Calculations on a surface In atom (bonded to 5 O, and to O of the adsorbate; 1.4 Å below the adsorbate-free surface's top heavy atom; one of 2 alike) beside the adsorbed product of the step OH* + MeOH → OMe* + H2O on hydroxylated bixbyite In2O3(111) surface with 3.4 bridging OH groups per nm² (coverage 0.56 per nm²) with PBEsol ΔSCF on r2SCAN+rVV10 geometries (remark: its calibration, in a metal, may not carry over; the product may have lower forms) yield a binding energy Eb of the indium 3d5/2 level with respect to the vacuum level of the surface without adsorbates (calibrated to one measured line) of 448.35 eV.